DFT results

A film with its surfaces parallel to the (010) planes of NaO2 (about 8 Å thick, with nitrogen in place of the outermost oxygen) was studied in DFT-PBEsol, where its work function equals 4.11 eV.
Cl substituting for Se (site 3 of 3) in a sheet of Ta2PdSe6 (8.33% Cl) was studied in optB88-vdW, where its work function equals 4.89 eV.
A film with its surfaces parallel to the (001) planes of NiSi (about 8 Å thick, with germanium in place of the outermost silicon) was studied in DFT-PBE, where its work function equals 4.49 eV.
The (111) surface of antifluorite Be2B (Fm-3m) (10.6 Å film) was studied in DFT-r2SCAN, where its work function equals 4.54 eV.
The (11-20) surface of NiAs-type SnCu (P63/mmc) (4.1 Å film) was studied in DFT-PBEsol, where its work function equals 4.57 eV.
Within vdW-DF-cx, a 2D sheet of HfSeTe (P3m1) (number of layers: 2) (remark: doubtful) is found to have a work function of 4.98 eV.
Within DFT-PBE, a (110)-oriented Re2TaTi surface (Fm-3m) (4.5 Å thick film) is found to have a work function of 4.57 eV.
a (100)-oriented Os2LuSi2 surface (I4/mmm) (8.2 Å thick film) was studied in DFT-PBE, where its work function equals 4.48 eV.